First-principles data

B2GP-PLYP-D3(BJ)//ωB97X-D3(BJ) gives H-atom loss on electron ionization of gaseous WHF₄ (products: WF₄⁺ + H + 2 e⁻) (remark: not checked against measurements) a 0 K thermochemical limit for the reaction of 11.22 eV.
PBE0-D3(BJ)//ωB97X-D3(BJ) predicts that the gas-phase dissociative electron attachment e⁻ + Li(allyl) → Li⁻ + allyl (remark: not checked against measurements) has a 0 K thermochemical limit for the reaction of 1.52 eV.
r2SCAN-D4//ωB97X-D3(BJ) gives the gas-phase dissociative ionization e⁻ + Hf(NEt2) → Hf + NEt2⁺ (rearranged) + 2 e⁻ (remark: not checked against measurements; an atom's spin-orbit lowering may be too small) a 0 K thermochemical limit for the reaction of 9.06 eV.
ωB97M-V//ωB97X-D3(BJ) gives the gas-phase dissociative electron attachment e⁻ + InCl2(NEtMe) → InCl2⁻ + NEtMe (remark: not checked against measurements) a 0 K thermochemical limit for the reaction of -0.93 eV.
ωB97M-V//ωB97X-D3(BJ) gives the gas-phase dissociative ionization e⁻ + Sn(O)Me2 → Sn(O)Me + CH3⁺ + 2 e⁻ (remark: not checked against measurements) a 0 K thermochemical limit for the reaction of 12.04 eV.
PBE0-D3(BJ)//ωB97X-D3(BJ) gives Al⁻ production from gas-phase AlH by electron attachment with H atom loss (remark: not checked against measurements) a 0 K thermochemical limit for the reaction of 2.38 eV.
ωB97M-V//ωB97X-D3(BJ) predicts that the gas-phase dissociative ionization e⁻ + CoCl2(SMe2) → CoCl(SMe2) + Cl⁺ + 2 e⁻ (remark: not checked against measurements) has a 0 K thermochemical limit for the reaction of 16.61 eV.
r2SCAN-D4//ωB97X-D3(BJ) gives the gas-phase ion-pair formation e⁻ + YMe → Y⁺ + CH3⁻ + e⁻ (remark: not checked against measurements; a ground state's spin is unsure) a 0 K thermochemical limit for the reaction of 8.77 eV.
PBE0-D3(BJ)//ωB97X-D3(BJ) predicts that the gas-phase dissociative electron attachment e⁻ + Rh(SiH3)(CO)4 → Rh(CO)4 + SiH3⁻ (remark: not checked against measurements) has a 0 K thermochemical limit for the reaction of 1.27 eV.
PBE0-D3(BJ)//ωB97X-D3(BJ) predicts that the appearance of P⁺ from gas-phase PBr under electron impact (co-products: Br + 2 e⁻) (remark: not checked against measurements) has a 0 K thermochemical limit for the reaction of 13.42 eV.
r2SCAN-D4//ωB97X-D3(BJ) gives the gas-phase ion-pair formation e⁻ + Si(NHSiMe3) → Si⁻ + NHSiMe3⁺ (rearranged) + e⁻ (remark: not checked against measurements) a 0 K thermochemical limit for the reaction of 8.74 eV.
CCSD(T)//ωB97X-D3(BJ) predicts that the gas-phase dissociative electron attachment e⁻ + InMe2Br → InMe2 + Br⁻ (remark: not checked against measurements) has a 0 K thermochemical limit for the reaction of 0.54 eV.
ωB97M-V//ωB97X-D3(BJ) predicts that the gas-phase ion-pair formation e⁻ + HfCp2 → HfCp⁺ + Cp⁻ + e⁻ (remark: not checked against measurements; a ground state's spin is unsure; spin-contaminated) has a 0 K thermochemical limit for the reaction of 8.70 eV.
PBE0-D3(BJ)//ωB97X-D3(BJ) predicts that the gas-phase dissociative ionization e⁻ + Co(acac)3 → Co(acac)2⁺ + acac + 2 e⁻ (acac: acetylacetonato) (remark: not checked against measurements) has a 0 K thermochemical limit for the reaction of 8.97 eV.
PBE0-D3(BJ)//ωB97X-D3(BJ) predicts that the gas-phase ion-pair formation e⁻ + ZrH4 → ZrH3⁺ + H⁻ + e⁻ (remark: not checked against measurements) has a 0 K thermochemical limit for the reaction of 9.81 eV.
r2SCAN-D4//ωB97X-D3(BJ) gives the gas-phase dissociative electron attachment e⁻ + V(CF3)Cl3 → V(CF3)Cl2⁻ + Cl (remark: not checked against measurements) a 0 K thermochemical limit for the reaction of 0.85 eV.
ωB97M-V//ωB97X-D3(BJ) predicts that the gas-phase dissociative electron attachment e⁻ + Ru(EtCp)(CO) → Ru(CO)⁻ + EtCp (remark: not checked against measurements) has a 0 K thermochemical limit for the reaction of 2.67 eV.
PBE0-D3(BJ)//ωB97X-D3(BJ) predicts that the gas-phase dissociative ionization e⁻ + Ru(allyl)Br → RuBr⁺ + allyl + 2 e⁻ (remark: not checked against measurements) has a 0 K thermochemical limit for the reaction of 11.10 eV.
ωB97M-V//ωB97X-D3(BJ) gives Br-atom loss on electron ionization of gaseous RuBr(CO)₃ (products: Ru(CO)₃⁺ + Br + 2 e⁻) (remark: not checked against measurements) a 0 K thermochemical limit for the reaction of 10.27 eV.
r2SCAN-D4//ωB97X-D3(BJ) gives dissociative electron attachment to gas-phase As(SiH₃)₂ producing As(SiH₃)⁻ and SiH₃ (remark: not checked against measurements) a 0 K thermochemical limit for the reaction of 0.99 eV.
B2GP-PLYP-D3(BJ)//ωB97X-D3(BJ) predicts that the gas-phase dissociative electron attachment e⁻ + TiHCl2 → TiCl2 + H⁻ (remark: not checked against measurements) has a 0 K thermochemical limit for the reaction of 1.83 eV.
r2SCAN-D4//ωB97X-D3(BJ) gives the gas-phase dissociative ionization e⁻ + AsHPh → AsPh + H⁺ + 2 e⁻ (remark: not checked against measurements) a 0 K thermochemical limit for the reaction of 16.50 eV.
ωB97M-V//ωB97X-D3(BJ) predicts that the gas-phase dissociative electron attachment e⁻ + ZrCl3(OMe) → ZrCl3 + OCH3⁻ (remark: not checked against measurements) has a 0 K thermochemical limit for the reaction of 3.48 eV.
ωB97M-V//ωB97X-D3(BJ) gives the gas-phase dissociative ionization e⁻ + IrCp(N2) → Ir(N2)⁺ + Cp + 2 e⁻ (remark: not checked against measurements; far from the other functionals) a 0 K thermochemical limit for the reaction of 11.49 eV.